Computed values

With r²SCAN on HSE06 geometries, we obtain for an O self-interstitial complexed with an O self-interstitial (Oᵢ–Oᵢ) in α-quartz silicon(IV) oxide (charge 0, spin 1, about C1 symmetry, nucleus: O with 2 Si at 1.61 to 1.62 Å, 2.41 Å from the atom with the most spin) a ¹⁷O quadrupole coupling constant of -5.76 MHz and a net spin within the atom's Voronoi cell of 0.016 electrons.
With r²SCAN on HSE06 geometries, we obtain for Ta at an interstitial site (Taᵢ) in monoclinic hafnium(IV) oxide (P2₁/c, No. 14) (charge 0, spin 1/2, about C1 symmetry, nucleus: O with 4 Hf at 2.11 to 2.26 Å, 3.29 Å from the atom with the most spin) a ¹⁷O quadrupole coupling constant of -1.00 MHz and a net spin within the atom's Voronoi cell of 0.050 electrons.
With r²SCAN on HSE06 geometries, we obtain for an Al-site vacancy complexed with a Cl-for-O substitution (VAl–ClO) in alpha-aluminum(III) oxide (charge -1, spin 1/2, about C1 symmetry, nucleus: O with 3 Al at 1.88 to 1.95 Å, with the most spin) a ¹⁷O quadrupole coupling constant of -10.9 MHz and a net spin within the atom's Voronoi cell of 0.687 electrons.
With PBEsol on HSE06 geometries, we obtain for an O self-interstitial complexed with a Hf-for-In substitution (Oᵢ–Hf_In) in monoclinic InGaZnO₄ (indium gallium zinc oxide) (P2/m, No. 10) (Ga and Zn ordered in rows, charge +2, spin 1/2, on the In site with 6 O at a mean 2.19 Å, about Cs symmetry, nucleus: O with 1 Zn at 2.03 Å, 1 Hf at 2.17 Å and 2 In at 2.17 to 2.19 Å, 2.67 Å from the atom with the most spin, mean of 2 alike) (remark: the sign means little, as η is near 1) a ¹⁷O quadrupole coupling constant of 0.62 MHz.
Calculations on a Ti-for-Zr substitution (TiZr) in baddeleyite (zirconium(IV) oxide) (charge +1, spin 1/2, about C1 symmetry, nucleus: O with 1 Ti at 2.07 Å and 2 Zr at 2.26 to 2.30 Å, with the most spin) with r²SCAN on HSE06 geometries (remark: a lower, rearranged state exists) yield a ¹⁷O quadrupole coupling constant of -12.1 MHz and a net spin within the atom's Voronoi cell of 0.739 electrons.